DFT results

Ni2AuIn2 in P3m1, neutral Au vacancy (11-fold site), 30-atom cell by r2SCAN+rVV10 => near-Fermi-level density of states (DOS, window half-width ≈ 0.4 eV) 0.577 states/eV per atom